At the PBE level, In substituting for Pb in PbSn [R-3m] (1 in 16) (remark: doubtful: the k-mesh, or the interpolation on it, may be too coarse) shows a near-Fermi-level density of states (DOS, window half-width ≈ 0.4 eV) of 0.639 states/eV per atom.